Within r²SCAN, interstitial hydrogen in a stack of amorphous HfO2 sandwiched between Pt(111) electrodes (1.9 Å from the outermost atomic plane of the electrode at interface 1, 9.9×10¹³ cm⁻²) (remark: one site in one model; only its sign was checked against measurements) is found to have a shift of the electron barrier (positive if the effective work function rises) of -0.16 eV.

an extra O atom at an interstitial site in a stack of amorphous HfO2 between TiN(001) electrodes (1.7 Å from the outermost atomic plane of the electrode at interface 1, 8.6×10¹³ cm⁻²) was studied in PBEsol (remark: one site in one model; the defect moves or rebonds away from this site; includes a wider rearrangement of the stack; only its sign was checked against measurements), where its shift of the electron barrier (positive if the effective work function rises) equals 0.23 eV.

an O vacancy in a stack of amorphous Al2O3 between Mo(110) electrodes with 6.2 more O per nm² (1.2 Å from the electrode's outer plane at interface 2, at a site bonded to 1 Al + 3 Mo, 8.9×10¹³ per cm²) was studied in LAK (remark: one site in one model; only its sign was checked against measurements), where its shift of the electron barrier (positive if the effective work function rises) equals -0.05 eV.

La_Hf in the W(110)–m-HfO2(010)–W(110) capacitor stack (2.6 Å from the electrode's outer plane at interface 1, at a site bonded to 5 O, 9.4×10¹³ per cm²) was studied in PBEsol (remark: one site in one model; only its sign was checked against measurements), where its shift of the electron barrier (positive if the effective work function rises) equals 0.07 eV.

a V_N defect in the TiN(001)–m-ZrO2(010)–TiN(001) sandwich (in the electrode, 4.2 Å from interface 1, coordinated by 6 Ti, 9.2×10¹³ cm⁻²) was studied in PBEsol (remark: one site in one model; the oxide holds a little charge at the Fermi level; only its sign was checked against measurements), where its shift of the electron barrier (positive if the effective work function rises) equals -0.01 eV.

H interstitial in a TaN(001)/amorphous SiO2/TaN(001) stack containing 4.0 additional O per nm² (1.6 Å from the outermost atomic plane of the electrode at interface 1, 8.0×10¹³ cm⁻²) was studied in PBEsol (remark: one site in one model; only its sign was checked against measurements), where its shift of the electron barrier (positive if the effective work function rises) equals 0.22 eV.

interstitial H in a stack of amorphous SiO2 between Ru(0001) electrodes with 1.1 more O per nm² (3.2 Å inside the electrode from interface 2, 10.5×10¹³ per cm²) was studied in LAK (remark: one site in one model; only its sign was checked against measurements), where its shift of the electron barrier (positive if the effective work function rises) equals 0.00 eV.

Within HSE06, interstitial O in a stack of orthorhombic Hf0.5Zr0.5O2 between W(001) electrodes with 6.0 more O per nm² (3.0 angstrom beneath interface no. 1 within the electrode, 7.5×10¹³ per square centimetre) (remark: one site in one model; includes a wider rearrangement of the stack; only its sign was checked against measurements) is found to have a shift of the electron barrier (positive if the effective work function rises) of -0.02 eV.